First-principles data

clean Cu(111) slab, etch step CF4(g) → CF3 (on 1 Cu) + F (on 3 Cu) (CF4 breaking its C-F bond), 0.88 nm² supercell by RPBE//r²SCAN+rVV10 (remark: not checked against measurements) => activation barrier (from the adsorbed state) 2.01 eV, transition-state energy (relative to the separated reactants) 2.14 eV, reverse barrier 1.12 eV, overall barrier (largest rise from any state to a later one) 2.14 eV
GaN (P63mc) with Zn on 2.78% of the Ga sites (1.2×10²¹ cm⁻³), periodic array of neutral dopants, at the undoped r2SCAN lattice, no spin-orbit coupling by r2SCAN meta-GGA (remark: the same calculation in HSE06 missed its lab check) => rise of the absorption edge 0.162 eV
W(110) (clean surface), triethylaluminium adsorbed on a full inhibitor layer of aniline (bound by aniline → C6H6N* + ½ H2; 2.0 per nm²), A = 1.48 nm², P = 10 Pa by transition-state theory on optB88-vdW//r²SCAN+rVV10 (remark: not checked against measurements; the inhibitors move aside, over an unknown barrier; with estimated vibrations) => log10 of the equilibrium fractional coverage by the intact molecule, ignoring reactions (250 °C) 0.0
Ru(0001) (clean surface), reaction CoCp(CO)2 → CoCp(CO)2* (between the inhibitors; CoCp(CO)2 = dicarbonyl(cyclopentadienyl)cobalt) at a full inhibitor layer of (dimethylamino)trimethylsilane (bound by SiMe3(NMe2) → SiC5H14N* + ½ H2; 1.9 per nm²), surface cell area 1.57 nm² by r²SCAN+rVV10 (remark: not checked against measurements; other bonds change too; the inhibitors move aside, over an unknown barrier) => reaction energy (from the separated reactants to the adsorbed products) -2.71 eV
Ga-substituted wurtzite Al$_{0.75}$Sc$_{0.25}$N (50% cation-site substitution), stress-free, Ga$_{24}$Sc$_{12}$Al$_{12}$N$_{48}$ SQS supercell, one configuration by HSE06 hybrid DFT (remark: the same calculation in r2SCAN+rVV10 missed its lab check) => electromechanical coupling kt² 8.7 %
pair of neutral Rh and Ba atoms in vacuum, lowest-energy electronic solution found, vs. two non-interacting atoms by scalar-relativistic PBE0 (remark: not checked against measurements) => interaction energy (0.8 Å apart) 678.8 eV, interaction energy (0.9 Å apart) 428.1 eV, interaction energy (1 Å apart) 266.2 eV, interaction energy (1.1 Å apart) 164.3 eV, interaction energy (1.2 Å apart) 100.8 eV, interaction energy (1.3 Å apart) 61.41 eV
amorphous In-Ga-Zn oxide (In:Ga:Zn = 2:1:1), O atom (bonded to 1 In, 1 Ga and 1 Zn; to 1 In, 2 Ga and 1 Zn without the defect; 1.59 Å from the defect) at interstitial H (charge +1; as a hydroxyl; nearest metals Ga at 2.5 Å, Zn at 2.6 Å, In at 2.7 Å, Zn at 2.8 Å and In at 3.0 Å) by r2SCAN meta-GGA (remark: not checked against measurements; a learned potential made the glass; includes a lasting rearrangement of the glass; without the cell's charged background, about 0.2 eV higher per unit of positive charge; with the core hole its sign may differ) => initial-state O 1s binding-energy shift (relative to its element's mean in the defect-free film) -0.08 eV, initial-state O 1s binding-energy shift (relative to the same atom without the defect) 0.05 eV
trinickel silicide (space group #221), Cl on the Si site ($\mathrm{Cl_{Si}}$) by DFT (PBEsol) (remark: not checked against measurements) => formation energy relative to that of Cl's most stable site (extreme Ni-rich limit, where a native defect costs no energy) 0.00 eV, formation energy relative to that of Cl's most stable site (extreme Si-rich limit, where a native defect costs no energy) 0.56 eV, formation energy relative to that of Cl's most stable site (chemical potentials midway between their two extremes) 0.00 eV